First-principles data

With LAK on r²SCAN geometries, we obtain for ZnO (P63mc) at a doping level of 1.2×10²¹ cm⁻³ (2.78% substitution of Zn by Si) (periodic array of neutral dopants, at the undoped r2SCAN lattice, no spin-orbit coupling) (remark: the same calculation in HSE06 missed its lab check) an absorption-edge blueshift of the pristine host in the rigid-band approximation (RBA) at equivalent electron doping of 1.856 eV, an electron effective mass from the plasma frequency (undoped host, rigid bands, same n) of 0.561 m0 and a rigid-band unscreened plasma energy of the pristine host at equal electron density of 2.40 eV.

Calculations on the gas-phase dissociative electron attachment e⁻ + SnMeCl → SnCl + CH3⁻ with r²SCAN-D4//ωB97X-D3(BJ) (remark: not checked against measurements) yield a thermochemical onset at 0 K of 2.31 eV.